Simulation summary

* amorphous In-Ga-Zn oxide (In:Ga:Zn = 2:3:1), O atom (bonded to 2 In and 2 Ga; to 1 In and 2 Ga without the defect; 2.94 Å from the defect) at interstitial H (charge -1; as H on metal; nearest metals In at 1.7 Å, In at 3.0 Å, Ga at 3.1 Å, Ga at 3.3 Å and Ga at 3.6 Å): DFT-r2SCAN (remark: such values missed their lab check; a learned potential made the glass; usually not the lowest form at this charge; the sign means little, as η is near 1) ¹⁷O quadrupolar coupling constant C_Q 3.01 MHz, EFG asymmetry parameter η 0.93
* perovskite-phase SrTiO3 with Bi occupying 2 of the Sr sites and Sc occupying 2 of the Ti sites in 8 formula units, one quasi-random cell, stress-free, space group Cc: r2SCAN+rVV10 (remark: not checked against measurements) average bond length dav of Bi 2.305 Å, length of the shortest bond to any bismuth atom 2.222 Å, CN_eff(Bi) 4.2, largest bismuth shift from the ideal position 0.44 Å, average bond length dav of Sr 2.683 Å, length of the shortest bond to any strontium atom 2.486 Å
* aqueous Ga–As oxidation reaction between H2O2 and the Ga(OH)2(H2O)–AsH2 molecular cluster model of GaAs, 6 further explicit waters, etchant at 1 mol/L, multistep oxidation: ωB97M-V/SMD//B3LYP-D4 (remark: this method missed its lab check; includes the metal's uptake of water; the metal may hold too few waters) ΔGRC relative to isolated reactants (T = 25 °C) -8.7 kJ/mol, Gibbs energy of the first transition state relative to the separated reactants (Ga-O forms, Ga-O breaks and 2 H transfers, 25 °C) 40.8 kJ/mol, G(intermediate) − G(separated reactants) at 25 °C (bond intact, new non-aqua ligand on the metal) -4.5 kJ/mol, ΔG of the product complex vs. separated reactants (25 °C) -317.8 kJ/mol
* Ir(CH2CHCH2)(CO)3* dissociation to Ir(CO)3* + CH2CHCH2* on CH2CHCH2-precovered Ir(211) (2.2 CH2CHCH2 nm⁻²), 1.82 nm² cell: rev-vdW-DF2 (remark: this method missed its lab check on clean surfaces' barriers; only an estimate, as no saddle converged) apparent activation energy relative to the gas-phase reactant -2.93 eV, ETS(covered) − ETS(clean), both relative to the gas phase 0.84 eV
* β-gallium(III) oxide (No. 12), Ag atom occupying a Ga lattice site, charge +1, spin 1/2, on the Ga site with 6 O at a mean 2.00 Å, about C1 symmetry, nucleus: Ga with 6 O at 1.93 to 2.04 Å, 4.97 Å from the atom with the most spin: PBEsol on HSE06 geometries ⁶⁹Ga quadrupole coupling constant 10.3 MHz, spin density integrated over the atom's Voronoi cell -0.001 electrons
* reaction Ni(acac)2(g) + Si2H6(g) → Ni(s) + 2 SiH3OC(CH3)(CHC(CH3)(O))(g), acac: acetylacetonate: r2SCAN+rVV10//rev-vdW-DF2 (remark: this method missed its lab check, putting depositions too far uphill) electronic reaction energy ΔEr -0.87 eV, reaction free energy at 200 °C with each gas at 1 bar -0.93 eV, reaction free energy at 300 °C with each gas at 1 bar -0.94 eV, reaction free energy at 400 °C with each gas at 1 bar -0.96 eV
* bilayer of GaSe-type Ga2SSe (S-Ga-Ga-Se from the bottom) on SnS2 in AbC BccB stacking, sites lettered from the bottom, anions in capitals, strained to a common lattice: HSE06 on r2SCAN+rVV10 geometries (remark: not checked against measurements) VBM relative to the vacuum level above (at 0.21 of the way from Γ to K) -6.381 eV, wavefunction weight on layer 1 from the bottom at the valence band edge Ev 7 %, wavefunction weight on layer 2 from the bottom at the valence band edge Ev 93 %, CBM at M vs. vacuum (top surface) -4.749 eV, proportion of the conduction-band-edge state localised in layer 1 from the bottom 98 %, proportion of the conduction-band-edge state localised in layer 2 from the bottom 2 %
* the aqueous oxidation of the In-As bond of In(OH)2(H2O)-AsH2 (a cluster model of InAs) by H2O2, 4 further explicit waters, etchant at 1 mol/L, multistep oxidation: ωB97M-V/SMD//B3LYP-D4 (remark: this method missed its lab check; B3LYP-D4 and ωB97M-V disagree, so the saddle may be misplaced; probably too high, as this functional overestimates saddles with a long O-O bond; the metal has fewer neighbors than in many solids, so may react far more easily than its film; the metal may hold too few waters; ωB97M-V's barriers on metals are below measured ones) overall free-energy barrier ΔG‡ (25 °C, largest climb from the reactants or any earlier minimum) 123.7 kJ/mol, log10 of the Eyring rate constant per bond (s⁻¹) at 25 °C and 1 M etchant -8.9
* SiH2I adsorbed on the Si-terminated (111) face of NiSi2 after preadsorption of 7.8 CO species per nm², 1.15 nm² cell: rev-vdW-DF2 (remark: the layer has a lower arrangement that the search missed; the layer is metastable) q_ads (Bader) 0.08 e, ΔΦ (after minus before adsorption) 0.03 eV, highest unscaled harmonic adsorbate frequency ω_max 2175 cm^-1
* rutile titanium dioxide (No. 136), Hg atom occupying a Ti lattice site, net spin 0 μB at charge 0 and 1 μB at charge -1, in a metastable form at charge -1: DFT-HSE06 (remark: one charge is never the lowest (negative U); the carrier moves to other atoms on the way, and a lower barrier may exist; depends on the cell's size; such barriers missed their lab check, and real ones can be far lower) Eb,n (classical, CC diagram, q = 0 before capture) 0.07 eV
* 4H-silicon carbide, Ti atom occupying a Si lattice site neighboring a Mg atom occupying a Si lattice site, on the hexagonal site of Si and the quasi-cubic site of Si, net spin 3 μB at charge +1 and 2 μB at charge 0: DD-r2SCAN + one-dimensional multiphonon theory with HSE06 coupling (remark: the spin is unsure; the pair isn't bound at some charges; such values missed their lab check badly, and real capture can be far faster) hole trapping cross-section at 300 K, direct multiphonon mechanism, trap charge 0 before capture 3.3e-16 cm²
* a perfect crystal of L12 Al3Sc, pulled normal to (210) at 0 K with the lateral lattice held and no shear, in its smallest cell, which allows no slip, tension positive: DFT-r2SCAN normal stress σn (ε = 18%) 15.7 GPa, normal stress σn (ε = 21%) 16.3 GPa, normal stress σn (ε = 24%) 16.8 GPa, normal stress σn (ε = 27%) 17.0 GPa, normal stress σn (ε = 30%) 17.1 GPa, normal stress σn (ε = 31.5%) 17.1 GPa